DFT results

Ruddlesden-Popper Sr5Ti4O13 with 1 La for Sr and 1 Al for Ti in 2 formula units, lowest arrangement found, stress-free, space group C2, the ideal Ruddlesden-Popper cell's axes a ≤ b, single domain at 0 K and fixed strain by r2SCAN+rVV10 with PBEsol's Born charges and ε∞ (remark: this method missed its lab check; functionals disagree on whether it's polar; the cell is polar, so this may be a frozen ferroelectric's response) => relative permittivity εr in the a direction from the D–E chord between ±1 MV/cm 114, induced polarization along the a axis at E = 1 MV/cm 9.98 μC/cm2, stored energy density at 1 MV/cm along a 4.06 J/cm³
perovskite BaTiO3 with 1 In for Ti and 1 Nb for Ti in 8 formula units, lowest arrangement found, stress-free, space group Cm, pseudocubic axes a ≤ b ≤ c, single domain at 0 K and fixed strain by PBEsol (remark: the same calculation in r2SCAN+rVV10 missed its lab check; seems to include a switch that may be irreversible; the cell is polar, so this may be a frozen ferroelectric's response) => b-axis relative permittivity between −1 and +1 MV/cm 147, polarisation response to a 1 MV/cm field along b, in the less polarisable sense 4.71 μC/cm2, Wst (1 MV/cm, E ∥ b, stiffer sense) 2.18 J/cm³, b-axis polarization induced by a 1 MV/cm field of the softer polarity 21.19 μC/cm2, Wst (1 MV/cm, E ∥ b, softer sense) 7.19 J/cm³